* Zn3SSeTe in P3m1, #156, neutral Zn vacancy defect (Vac_Zn) (next to 1 S and 3 Se), supercell of 36 atoms: r²SCAN mean radial shift ⟨Δr⟩ of the defect's first neighbours (negative if inward) -0.049 Å, max. displacement of host atoms 0.163 Å
* Al3Ni in Cmmm, #65, neutral Al vacancy defect (Vac_Al) (next to 8 Al and 4 Ni), supercell of 48 atoms: GGA-PBEsol mean radial shift ⟨Δr⟩ of the defect's first neighbours (negative if inward) -0.152 Å, max. displacement of host atoms 1.496 Å
* Na3SbSe3 in P213, #198, neutral Sb vacancy defect (Vac_Sb), supercell of 28 atoms: GGA-PBE mean radial shift ⟨Δr⟩ of the defect's first neighbours (negative if inward) -0.302 Å, max. displacement of host atoms 2.190 Å
* Ti3HfCN3 in R3m, neutral Hf vacancy, under +4.5% of biaxial strain in the (0001) plane, 32-atom cell: GGA-PBEsol mean radial shift ⟨Δr⟩ of the defect's first neighbours (negative if inward) 0.099 Å, max. displacement of host atoms 0.103 Å
* Ga2AlP2As in P3m1, neutral Ga vacancy (next to 4 P), 24-atom cell: DFT-LDA mean radial shift ⟨Δr⟩ of the defect's first neighbours (negative if inward) -0.162 Å, max. displacement of host atoms 0.237 Å
* Mo2W2S3Se5 in P3m1, #156, neutral S on the Mo site (S_Mo) (next to 6 Se), supercell of 36 atoms: PBE+D3(BJ) mean radial shift ⟨Δr⟩ of the defect's first neighbours (negative if inward) 0.138 Å, max. displacement of host atoms 0.242 Å
* TaKO3 in Pm-3m, #221, neutral O vacancy defect (Vac_O), supercell of 35 atoms: GGA-PBEsol mean radial shift ⟨Δr⟩ of the defect's first neighbours (negative if inward) 0.134 Å, max. displacement of host atoms 0.134 Å
* Ga2NP in P3m1, neutral Ga-on-P antisite (site 3 of 3), 36-atom cell: GGA-PBEsol mean radial shift ⟨Δr⟩ of the defect's first neighbours (negative if inward) 0.050 Å, max. displacement of host atoms 0.141 Å
* spinel Sn3N4, neutral Sn vacancy defect (Vac_Sn) (6-fold site), supercell of 28 atoms: GGA-PBE mean radial shift ⟨Δr⟩ of the defect's first neighbours (negative if inward) 0.157 Å, max. displacement of host atoms 0.165 Å
* Cu4SbAs in P4mm, #99, neutral Cu vacancy defect (Vac_Cu) (next to 2 As, 8 Cu and 2 Sb), supercell of 24 atoms: GGA-PBEsol mean radial shift ⟨Δr⟩ of the defect's first neighbours (negative if inward) -0.079 Å, max. displacement of host atoms 0.627 Å
* TiZrHfN3 in P3m1, #156, neutral N vacancy defect (Vac_N) (next to 3 Hf and 3 Zr), supercell of 24 atoms: GGA-PBEsol mean radial shift ⟨Δr⟩ of the defect's first neighbours (negative if inward) 0.028 Å, max. displacement of host atoms 0.029 Å
* GeSi2N4 in P21/m, neutral N vacancy (site 1 of 4), 28-atom cell: GGA-PBEsol mean radial shift ⟨Δr⟩ of the defect's first neighbours (negative if inward) -0.096 Å, max. displacement of host atoms 0.148 Å
* HfTi4Se10 in P-3m1, neutral Ti vacancy (site 2 of 2), 45-atom cell: PBE+D3(BJ) mean radial shift ⟨Δr⟩ of the defect's first neighbours (negative if inward) -0.112 Å, max. displacement of host atoms 0.133 Å
* Zr3CN2 in P-3m1, #164, neutral N vacancy defect (Vac_N), supercell of 24 atoms: GGA-PBEsol mean radial shift ⟨Δr⟩ of the defect's first neighbours (negative if inward) 0.055 Å, max. displacement of host atoms 0.060 Å
* Cd4Se3S in P-43m, neutral S vacancy, 32-atom cell: GGA-PBE mean radial shift ⟨Δr⟩ of the defect's first neighbours (negative if inward) -0.041 Å, max. displacement of host atoms 0.695 Å
* Mo3WSe3S3Te2 in Pm, #6, neutral Te vacancy defect (Vac_Te) (next to 1 Mo and 2 W), supercell of 24 atoms: PBE+D3(BJ) mean radial shift ⟨Δr⟩ of the defect's first neighbours (negative if inward) -0.091 Å, max. displacement of host atoms 0.116 Å
* Ge3Si3N8 in C2, #5, neutral Si vacancy defect (Vac_Si) (site 1 of 2), supercell of 28 atoms: GGA-PBEsol mean radial shift ⟨Δr⟩ of the defect's first neighbours (negative if inward) 0.076 Å, max. displacement of host atoms 0.188 Å
* HfTe5 in Cmcm, #63, neutral Te vacancy defect (Vac_Te) (next to 1 Hf and 5 Te), supercell of 36 atoms: r²SCAN+D3(BJ) mean radial shift ⟨Δr⟩ of the defect's first neighbours (negative if inward) -0.100 Å, max. displacement of host atoms 0.247 Å
* GeBiSb3Te7 in P3m1, #156, neutral Te vacancy defect (Vac_Te) (site 6 of 7), supercell of 36 atoms: rev-vdW-DF2 mean radial shift ⟨Δr⟩ of the defect's first neighbours (negative if inward) -0.158 Å, max. displacement of host atoms 0.389 Å
* BiSbSTe2 in P1, #1, neutral Sb vacancy defect (Vac_Sb) (next to 1 S and 5 Te), supercell of 30 atoms: PBE+D3(BJ) mean radial shift ⟨Δr⟩ of the defect's first neighbours (negative if inward) -0.022 Å, max. displacement of host atoms 0.514 Å
* alpha-CsHF2 in I4/mcm, #140, neutral Cs vacancy defect (Vac_Cs), supercell of 32 atoms: GGA-PBEsol mean radial shift ⟨Δr⟩ of the defect's first neighbours (negative if inward) 0.206 Å, max. displacement of host atoms 0.296 Å
* Zr2HfN3 in P-3m1, #164, neutral N vacancy defect (Vac_N) (site 3 of 3), supercell of 36 atoms: GGA-PBE mean radial shift ⟨Δr⟩ of the defect's first neighbours (negative if inward) 0.065 Å, max. displacement of host atoms 0.069 Å
* Al2Ti5C3 MAX phase, neutral Ti vacancy defect (Vac_Ti) (site 1 of 3), supercell of 40 atoms: GGA-PBEsol mean radial shift ⟨Δr⟩ of the defect's first neighbours (negative if inward) 0.078 Å, max. displacement of host atoms 0.079 Å
* PtMg2Li in Fm-3m, #225, neutral Pt vacancy defect (Vac_Pt), supercell of 32 atoms: r²SCAN mean radial shift ⟨Δr⟩ of the defect's first neighbours (negative if inward) 0.048 Å, max. displacement of host atoms 0.102 Å